DFT results

MnCs3H5 (space group I4/mcm) by r²SCAN → electrons per atom (filled shells, Cs 5p) 6.0, band centre from the valence band top (filled shells, Cs 5p) -8.60 eV, electrons per atom (filled shells, Mn 3d) 5.3, band centre from the valence band top (filled shells, Mn 3d) -2.48 eV, electrons per atom (filled shells, H 1s) 1.6, band centre from the valence band top (filled shells, H 1s) -1.92 eV
Mo3V2 (space group R-3m) by r²SCAN → mean Bader charge (V) 0.67 e, mean Bader charge (Mo) -0.44 e